r2SCAN meta-GGA gives Y2GeMoO8 (I-4) a frequency of the strongest IR mode of 774 1/cm, an IIR of the strongest band of 2628 km/mol, a sum of infrared (IR) band intensities of 10895 km/mol and a frequency of the highest polar LO mode of 885 1/cm.